- rhombohedral Be4 Pb3 S3 Te4 [R3m, #160]: DFT-r2SCAN density of states within about 0.4 eV of the Fermi level 0.176 states/eV per atom
- tetragonal Ag2 Au2 Ti7 Zr1 [I4mm, #107], +2.25% biaxial strain in the (001) plane, other dimensions held: BEEF-vdW density of states within about 0.4 eV of the Fermi level 0.877 states/eV per atom
- monoclinic Mo4 Re1 S9 Te1 [Cm, #8], -2.4% biaxial strain in the (001) plane: rVV10 density of states within about 0.4 eV of the Fermi level 0.468 states/eV per atom, spin polarisation near the Fermi level 2.31 %, largest spin moment on one atom 0.069 μB, energy relative to the unstrained cell 7.361 meV/atom, mean in-plane stress, positive in tension -2.098 GPa
- orthorhombic Mn2 Pd5 Si1 [Pbam, #55]: vdW-DF2 (remark: not the ground state) density of states within about 0.4 eV of the Fermi level 0.511 states/eV per atom, spin polarisation near the Fermi level -29.39 %, largest spin moment on one atom 3.937 μB
- LaCr4Se8 [R-3m], no spin: OFR2 density of states within about 0.4 eV of the Fermi level 1.553 states/eV per atom
- orthorhombic Co3 Cu6 Ti1 Zr2 [Cmmm, #65]: MS-PBEl density of states within about 0.4 eV of the Fermi level 0.387 states/eV per atom
- monoclinic Mg2 Nb3 O8 [C2/m, #12]: vdW-DF2 (remark: doubtful: a missing or small moment may come from starting with too little spin, or none) density of states within about 0.4 eV of the Fermi level 0.289 states/eV per atom
- NbMoSeTe3 [P-6m2]: LAK density of states within about 0.4 eV of the Fermi level 0.525 states/eV per atom
- trigonal Al2 C4 Ti3 W3 [P3m1, #156], +1.6% uniaxial strain along [0001]: DFT-r2SCAN density of states within about 0.4 eV of the Fermi level 0.379 states/eV per atom, energy relative to the unstrained cell 3.078 meV/atom, uniaxial stress, positive in tension 5.083 GPa
- Ti3AlN2 [P63/mmc]: DFT-r2SCAN density of states within about 0.4 eV of the Fermi level 0.439 states/eV per atom, shear modulus (Hill average) 136.1 GPa, Young's modulus (Hill average) 330.5 GPa, elastic constant C11 371.3 GPa, elastic constant C12 93.81 GPa, elastic constant C13 112.8 GPa
- trigonal Mo2 S10 Sn2 V1 [P-3m1, #164]: rVV10 density of states within about 0.4 eV of the Fermi level 0.448 states/eV per atom, spin polarisation near the Fermi level 31.00 %, largest spin moment on one atom 1.143 μB
- tetragonal Co1 Fe3 Ni6 Pd2 [P4mm, #99], +1% biaxial strain in the (110) plane: DFT-r2SCAN density of states within about 0.4 eV of the Fermi level 0.619 states/eV per atom, spin polarisation near the Fermi level -48.11 %, largest spin moment on one atom 3.314 μB, energy relative to the unstrained cell 2.812 meV/atom, mean in-plane stress, positive in tension 3.756 GPa
- monoclinic Hf4 S8 Te2 Zr1 [C2/m, #12]: vdW-DF density of states within about 0.4 eV of the Fermi level 0.174 states/eV per atom
- tetragonal Nb8 Ru3 Zn1 [P4/mmm, #123]: BEEF-vdW density of states within about 0.4 eV of the Fermi level 0.887 states/eV per atom
- Mg3Y2Lu2Co2 [C2/m], C2/m order with 42% unlike pairs: HISS density of states within about 0.4 eV of the Fermi level 0.555 states/eV per atom
- tetragonal Hf1 Mg4 Sc6 Zr1 [I4/mmm, #139], -2% biaxial strain in the (001) plane: HLE17 density of states within about 0.4 eV of the Fermi level 1.262 states/eV per atom
- Ba3WN3 [Cmcm]: DFT-PBEsol density of states within about 0.4 eV of the Fermi level 0.376 states/eV per atom
- monoclinic Au1 Sb3 Sn2 [Cm, #8], Imm2 order: optB88-vdW density of states within about 0.4 eV of the Fermi level 0.203 states/eV per atom
- ZrHfGaC [P3m1]: DFT-r2SCAN density of states within about 0.4 eV of the Fermi level 0.322 states/eV per atom
- trigonal Cr2 Se8 Zr1 [P-3m1, #164]: r2SCAN+D3(BJ) density of states within about 0.4 eV of the Fermi level 0.549 states/eV per atom
- V2C [Pnma]: OFR2 density of states within about 0.4 eV of the Fermi level 0.516 states/eV per atom
- tetragonal Cu2 Li2 O3 [I4<sub>1</sub>/amd, #141]: DFT-r2SCAN (remark: doubtful) density of states within about 0.4 eV of the Fermi level 0.438 states/eV per atom
- MgIr2Se6 [Cmmm]: MS1 density of states within about 0.4 eV of the Fermi level 0.785 states/eV per atom
- monoclinic Cu1 Fe2 Ni2 Ru1 [C2, #5], spins up-up-down: vdW-DF2 density of states within about 0.4 eV of the Fermi level 1.254 states/eV per atom, spin polarisation near the Fermi level -3.56 %, largest spin moment on one atom 2.857 μB
- tetragonal Bi1 Mn2 Pd12 Sb1 [I4/mmm, #139], spins alternating (101) planes: DFT-r2SCAN density of states within about 0.4 eV of the Fermi level 0.638 states/eV per atom, largest spin moment on one atom 4.235 μB, energy relative to the ferromagnetic start 31.90 meV per Mn atom
- rhombohedral Ni5 Pt3 [R3m, #160], spins ferromagnetic: rMS-RPBEl density of states within about 0.4 eV of the Fermi level 0.907 states/eV per atom, spin polarisation near the Fermi level -56.28 %, largest spin moment on one atom 1.029 μB
- Cr2CdC [Cm], spins 120° spiral: DFT-r2SCAN density of states within about 0.4 eV of the Fermi level 0.633 states/eV per atom
- orthorhombic Sb1 Ti2 [Pnma, #62]: MS0 density of states within about 0.4 eV of the Fermi level 0.849 states/eV per atom
- VSn4Te10 [P-3m1], -2% uniaxial strain along [11-20]: rVV10 density of states within about 0.4 eV of the Fermi level 0.769 states/eV per atom, spin polarisation near the Fermi level 20.84 %, largest spin moment on one atom 1.950 μB, energy relative to the unstrained cell -0.003 meV/atom, uniaxial stress, positive in tension -0.176 GPa
- CoNi3Si8 [Cmmm], +2.25% biaxial strain in the (010) plane, other dimensions held: DFT (LDA) density of states within about 0.4 eV of the Fermi level 0.225 states/eV per atom
- orthorhombic Ga1 In2 Mg1 Sn2 [Ibam, #72]: DFT (LDA) (remark: doubtful) density of states within about 0.4 eV of the Fermi level 0.393 states/eV per atom
- orthorhombic As1 Fe4 La2 N2 P1 [Amm2, #38], no spin: vdW-DF2 density of states within about 0.4 eV of the Fermi level 0.996 states/eV per atom, energy relative to the ferromagnetic start 0.01 meV per Fe atom